Calculated properties

When Ge3Si3N8 [R3] is calculated with PBEsol, the static εr is 11.

We ran PBE+D3(BJ) on BaSrH3NO6 [P-6, #174] and found that its electron effective mass m* is 3.04 m0.